Calculated properties

Compound	Case	Method	Remark	Result
methylated amorphous SiO2 (a model of SiOCH), with 2.8 Si-CH3 and 1.4 OH per nm²	reaction O-H* + Ru(EtCp)2 → O-Ru(EtCp)* + EtCpH (Ru(EtCp)2 = bis(ethylcyclopentadienyl)ruthenium) at a full inhibitor layer of tris(dimethylamino)(methyl)silane (bound by SiMe(NMe2)3 + H* → SiC5H15N2* + C2H7N; 0.7 per nm²), 1.45 nm² cell, gas at 10 Pa	transition-state theory on rev-vdW-DF2//r²SCAN+rVV10	not checked against measurements; one patch of a glass that a learned potential made; the slab may have a lower form; with estimated vibrations	Arrhenius activation energy Ea with the adsorbed state as initial state, T = 250 °C 2.27 eV; log k (base 10, k in s⁻¹) for the surface reaction from the adsorbed state at 250 °C -8.7; log10(k_rev/s⁻¹) at 250 °C 7.7; Arrhenius desorption energy E_des of the gaseous product, T = 250 °C 1.36 eV; lg(k_des/s⁻¹) for gaseous product desorption, T = 250 °C 6.2; log10 of the reactive sticking probability at 250 °C -23.5
amorphous HfO2 surface bearing 6.7 OH groups per nm²	reaction [C4H4N]* + HfCp(NMe2)3 → NMe2* + [C4H4N]Hf(C5H5)(NMe2)2 (HfCp(NMe2)3 = (cyclopentadienyl)tris(dimethylamido)hafnium) at a full inhibitor layer of pyrrole (bound by pyrrole + OH* → C4H4N* + H2O; 3.3 per nm²), less one molecule per cell,, 1.19 nm² cell, gas at 10 Pa	transition-state theory on rev-vdW-DF2//r²SCAN+rVV10	not checked against measurements; from a constrained structure, not a true saddle; one patch of a glass that a learned potential made; with estimated vibrations	Arrhenius activation energy Ea with the adsorbed state as initial state, T = 250 °C 1.25 eV; log k (base 10, k in s⁻¹) for the surface reaction from the adsorbed state at 250 °C -1.7; log10(k_rev/s⁻¹) at 250 °C 1.6; log10 of the reactive sticking probability at 250 °C -10.0
clean TiN(100)	reaction Ru(EtCp)(dmpd) → Ru(dmpd)* + EtCp* (Ru(EtCp)(dmpd) = (2,4-dimethylpentadienyl)(ethylcyclopentadienyl)ruthenium) at a full inhibitor layer of ethanol (bound by EtOH → C2H5O* + ½ H2; 6.7 per nm²), less one molecule per cell,, 1.78 nm² cell, gas at 10 Pa	transition-state theory on optB88-vdW//r²SCAN+rVV10	not checked against measurements; a surface atom is drawn up, over an unknown barrier; from a constrained structure, not a true saddle; its electronic state is in doubt; with estimated vibrations	Arrhenius activation energy Ea with the adsorbed state as initial state, T = 250 °C 4.29 eV; log k (base 10, k in s⁻¹) for the surface reaction from the adsorbed state at 250 °C -27.4; log10 of the reactive sticking probability at 250 °C -38.6
amorphous Al2O3 surface bearing 7.2 OH groups per nm²	reaction O-H* + SiHCl3 → O-SiHCl2* + HCl, 1.11 nm² cell, gas at 10 Pa	transition-state theory on rev-vdW-DF2//r²SCAN+rVV10	this method missed its lab check on sticking probabilities; includes a surface proton's move; one patch of a glass that a learned potential made; other bonds change too; the slab has a lower form	Arrhenius activation energy Ea with the adsorbed state as initial state, T = 250 °C 0.15 eV; log k (base 10, k in s⁻¹) for the surface reaction from the adsorbed state at 250 °C 11.4
non-crystalline Si3N4 with 4.3 surface NH2 and 4.3 surface NH per square nanometer	reaction NH2* + OctSH → C8H17S* + NH3 (OctSH = 1-octanethiol), 2.33 nm² cell, gas at 10 Pa	transition-state theory on HSE06-D3(BJ)//r²SCAN+rVV10	r2SCAN+rVV10 missed its lab check on sticking probabilities; its edge-sharing tetrahedra may be unusually reactive; one patch of a glass that a learned potential made; the slab has a lower form	Arrhenius activation energy Ea with the adsorbed state as initial state, T = 250 °C 1.16 eV; log k (base 10, k in s⁻¹) for the surface reaction from the adsorbed state at 250 °C 0.7; log10(k_rev/s⁻¹) at 250 °C 0.7; log10 of the reactive sticking probability at 250 °C -8.0
clean Mo(110)	reaction MoO2Cl2 → MoOCl2* + O* at a full inhibitor layer of pyrrole (bound by pyrrole → C4H4N* + ½ H2; 4.6 per nm²), 1.54 nm² cell, gas at 10 Pa	transition-state theory on rev-vdW-DF2//r²SCAN+rVV10	not checked against measurements; from a constrained structure, not a true saddle; the adsorbed precursor is ionized, so this holds only at about one per cell; the inhibitors move aside, over an unknown barrier; the top may be a constrained point on the way into the layer; with estimated vibrations	Arrhenius activation energy Ea with the adsorbed state as initial state, T = 400 °C 0.41 eV; log k (base 10, k in s⁻¹) for the surface reaction from the adsorbed state at 400 °C 8.7; log10(forward TOF / s⁻¹) at 400 °C, without the back reaction 0.5
bare W(110)	reaction HfCl4 → HfCl3* + Cl* at a full inhibitor layer of ethanol (bound by EtOH → C2H5O* + ½ H2; 6.7 per nm²), 1.48 nm² cell, gas at 10 Pa	transition-state theory on optB88-vdW//r²SCAN+rVV10	not checked against measurements; from a constrained structure, not a true saddle; includes a rearrangement of the surface; the inhibitors move aside, over an unknown barrier; the top may be a constrained point on the way into the layer; with estimated vibrations	Arrhenius activation energy Ea with the adsorbed state as initial state, T = 250 °C 1.41 eV; log k (base 10, k in s⁻¹) for the surface reaction from the adsorbed state at 250 °C -1.4; log10 of the reactive sticking probability at 250 °C -13.7
bare Cu(111)	reaction Ru(tmm)(CO)3 → Ru(tmm)(CO)2* + CO* (Ru(tmm)(CO)3 = tricarbonyl(trimethylenemethane)ruthenium) at a full inhibitor layer of 1,3-dimethylimidazol-2-ylidene (bound by IMe → C5H7N2* + ½ H2; 3.4 per nm²), 1.48 nm² cell, gas at 10 Pa	transition-state theory on optB88-vdW//r²SCAN+rVV10	not checked against measurements; an unconfirmed saddle; with estimated vibrations	Arrhenius activation energy Ea with the adsorbed state as initial state, T = 250 °C 1.57 eV; log k (base 10, k in s⁻¹) for the surface reaction from the adsorbed state at 250 °C -2.1; log10(k_rev/s⁻¹) at 250 °C 0.6; log10 of the reactive sticking probability at 250 °C -15.6
a-MoO3 surface (4.1 OH nm⁻²) representing the native oxide of molybdenum	reaction O-H* + MoCl5 → O-MoCl4* + HCl at a full inhibitor layer of 3-hexyne (bound by hexyne + H* → C6H11*; 2.7 per nm²), 1.46 nm² cell, gas at 10 Pa	transition-state theory on HSE06-D3(BJ)//r²SCAN+rVV10	not checked against measurements; a higher saddle may lie on the way; from a constrained structure, not a true saddle; one patch of a glass that a learned potential made; the products lie above the transition state; with estimated vibrations	Arrhenius activation energy Ea with the adsorbed state as initial state, T = 400 °C 0.81 eV; log k (base 10, k in s⁻¹) for the surface reaction from the adsorbed state at 400 °C 8.1; log10 of the reactive sticking probability at 400 °C -5.8
Si(100)-(2×1):H with one H per dimer atom	reaction Ru(cymene)(chd) → Ru(cymene)* + chd (Ru(cymene)(chd) = (1,3-cyclohexadiene)(p-cymene)ruthenium), 1.18 nm² cell, gas at 10 Pa	transition-state theory on optB88-vdW//r²SCAN+rVV10	r2SCAN+rVV10 missed its lab check on sticking probabilities; a lower path may exist; crowded by its periodic images	Arrhenius activation energy Ea with the adsorbed state as initial state, T = 250 °C 1.36 eV; log k (base 10, k in s⁻¹) for the surface reaction from the adsorbed state at 250 °C -0.1; log10 of the reactive sticking probability at 250 °C -9.5
clean Ru(0001)	reaction Ru(EtCp)2 → C14H17Ru* + H* (by C-H scission; Ru(EtCp)2 = bis(ethylcyclopentadienyl)ruthenium) at a full inhibitor layer of butanal (bound by butanal → C4H7O* + ½ H2; 3.8 per nm²), 1.57 nm² cell, gas at 10 Pa	transition-state theory on r²SCAN+rVV10	not checked against measurements; the inhibitors move aside, over an unknown barrier; with estimated vibrations	Arrhenius activation energy Ea with the adsorbed state as initial state, T = 250 °C 1.30 eV; log10 of the pre-exponential factor for the reaction from the adsorbed state in s⁻¹ at 250 °C 12.8; log k (base 10, k in s⁻¹) for the surface reaction from the adsorbed state at 250 °C 0.3; log10(k_rev/s⁻¹) at 250 °C 7.5; log10 of the reactive sticking probability at 250 °C -11.1
2×1 reconstruction of the Si0.5Ge0.5 (100) surface terminated with one chlorine per dimerized atom	reaction Cl* + Ge2H6 → H* + GeH2(GeH3)Cl, 1.22 nm² cell, gas at 10 Pa	transition-state theory on optB88-vdW//r²SCAN+rVV10	r2SCAN+rVV10 missed its lab check on sticking probabilities; a lower path may exist; a lower, reacted state exists; one random arrangement of the alloy	Arrhenius activation energy Ea with the adsorbed state as initial state, T = 250 °C 1.23 eV; log k (base 10, k in s⁻¹) for the surface reaction from the adsorbed state at 250 °C -0.3; log10(k_rev/s⁻¹) at 250 °C 3.6; log10 of the reactive sticking probability at 250 °C -13.4